Computed values

ωB97X-D3(BJ) run on gaseous Nb(CH3C(CH2)(CH3)N)(N(CH3)2)3 finished: dipole moment = 1.50 D
HSE06 ΔSCF on r²SCAN+rVV10 geometries run on α-cristobalite SiO2(101) surface with 4.9 single silanol groups per nm², C atom (in C3H10N, which has no bond to the surface; bonded to 3 H and C) of reacted HNEtMe (turned into C3H10N (with H from the slab, with no bond to the surface)), at a coverage of 0.61/nm² (remark: its lab check passed, but had no case like this; other products may be lower) finished: core-level C 1s binding energy (from the vacuum level of the adsorbate-free surface, calibrated to one measured line) = 291.03 eV
transition-state theory on PBEsol with r²SCAN+rVV10's prefactor run on Au monomer on Ru(0001) (remark: the same calculation in r2SCAN+rVV10 missed its lab check on barriers) finished: rate per path of hopping in the easiest direction (25 °C) = 1.1e+10 s⁻¹, rate per path of hopping in the easiest direction (100 °C) = 2.8e+10 s⁻¹
HSE06 run on an O vacancy in a stack of amorphous SiO2 between Mo(110) electrodes with 1.8 more O per nm², 6.1 Å from the electrode's outer plane at interface 2, in the amorphous SiO2, at a site bonded to 2 Si, 8.9×10¹³ per cm² (remark: one site in one model) finished: charge state at the electrode's Fermi level = 0.00 e, number of Bader electrons that the electrode gains from the defect = 0.01, shortest distance across the vacancy, Si-Si = 2.33 Å
r²SCAN+rVV10 run on amorphous HfO2 with 6.7 F/nm², top Hf atom (originally bonded to 5 F and 1 O) carrying 2 CO, surface area of 1.19 nm² per cell (remark: a state may be metastable; one patch of a glass that a learned potential made; the surface is metastable, as it has a lower form) finished: Bader charge of the Hf atom = 2.69 e, total Bader charge of the ligands = 0.07 e, outward displacement of the Hf atom = -0.96 Å, length of the Hf atom's shortest bond to the surface = 1.93 Å, number of the Hf atom's remaining bonds to the surface = 5
LC-ωPBE-D3(BJ)/SMD//B3LYP-D4 run on wet-chemical oxidation of the silicon–germanium bond in SiH2(OH)–GeH3 (SiGe cluster model) by aqueous peracetic acid, microsolvated by 3 additional H2O, c(etchant) = 1 mol/L, oxidation in multiple steps (remark: this method missed its lab check; ωB97M-V's barriers for Ge and SiGe are far above those from measured etch rates) finished: Gibbs energy barrier at 25 °C (largest rise from the reactants or any minimum reached first) = 102.1 kJ/mol, log10 of the Eyring rate per bond in s⁻¹ (25 °C, 1 mol/L of etchant) = -5.1
r²SCAN on r²SCAN+rVV10 geometries run on Si(100)-p(2×2) (clean, buckled dimers), reacted Sn(NMe2)4 (split into C6H18N3Sn (on Si) and C2H6N (on Si)), at a coverage of 0.85/nm² (remark: other products may be lower) finished: shift of the vacuum level by the adsorbate (relative to the adsorbate-free surface) = -1.33 eV
RPBE run on Mo_6 cluster adsorbed on Ti(0001), putative global minimum, unreacted with the surface (remark: the same calculation in r2SCAN+rVV10 missed its lab check; rests on an intact structure that is metastable against reacting with the surface; the slab's magnetism may be an artefact) finished: binding energy per atom against isolated adatoms (positive if bound) = 0.69 eV, energy to detach one atom as an isolated adatom = 0.89 eV, energy per atom relative to the bulk metal = 0.77 eV, binding energy per atom against free atoms (positive if bound) = 4.88 eV, energy to split into adsorbed clusters of 4 and 2 atoms = 0.88 eV, energy to split into adsorbed clusters of 3 and 3 atoms = 1.12 eV